Computed values

gas-phase ion-pair formation e⁻ + HNEt2 → CH3CHNHCH2CH3⁺ + H⁻ + e⁻, parent molecule: diethylamine; CCSD(T)//ωB97X-D3(BJ) (remark: not checked against measurements); thermochemical threshold energy at 0 K: 8.36 eV
neutral Si atom interacting with a neutral Bi atom in vacuum, lowest state identified, spin-unrestricted SCF; scalar-relativistic Hartree-Fock (remark: unlike r2SCAN's); net number of unpaired spins (0.25 Å apart): 1; net number of unpaired spins (0.3 Å apart): 1; net number of unpaired spins (0.35 Å apart): 1
CCHCH(O)CHCHCH ring adsorbed on Mo(321); RPBE//rev-vdW-DF2 (remark: the same calculation in rev-vdW-DF2 missed its lab check); formation energy (against H2O(g), CH4(g) and H2(g)): 6.98 eV
amorphous In-Ga-Zn oxide (In:Ga:Zn = 3:1:2), Ga atom (bonded to 5 O at 1.90 to 2.14 Å), defect-free, quenched sample 5; r²SCAN with semicore states (remark: such values missed their lab check; a learned potential made the glass); quadrupole coupling C_Q of ⁷¹Ga: 35.4 MHz
dissociative attachment of a free electron to an isolated CuH molecule to form Cu⁻ and H; B2GP-PLYP-D3(BJ)//ωB97X-D3(BJ) (remark: not checked against measurements); thermochemical threshold energy at 0 K: 1.53 eV
freestanding HfO2 membrane with (101) faces and 8 cation layers, derived from the polar oIII polymorph (Pca2_1), polar c axis, 1 O adsorbed as peroxide per 36 Å² cell on each surface; r²SCAN on r²SCAN+rVV10 geometries (remark: not checked against measurements); energy of the crystal that it was cut from relative to the bulk monoclinic (P21/c) phase: 61.7 meV per cation
amorphous In-Ga-Zn oxide (In:Ga:Zn = 5:1:6), In atom (bonded to 6 O; 3.20 Å from the defect) at interstitial H (charge +1; as a hydroxyl; nearest metals Zn at 2.3 Å, Zn at 2.5 Å, In at 2.5 Å, In at 2.7 Å and In at 2.9 Å); r2SCAN (remark: such values missed their lab check, which had only other elements; a learned potential made the glass); quadrupole coupling C_Q of ¹¹⁵In: 244 MHz; field-gradient asymmetry η: 0.85
cubic Cu [Fm-3m], N_i–N_i defect pair, supercell, N_sites = 108; PBEsol on rescaled r²SCAN geometries (remark: not checked against measurements; only an order of magnitude, with no vibrational entropy); log10 of the equilibrium pairing constant (the pairs' concentration over the product of the lone atoms', all per host atom, in dilute solution at 100 °C): 2.2; log10 of the equilibrium pairing constant (the pairs' concentration over the product of the lone atoms', all per host atom, in dilute solution at 400 °C): 1.6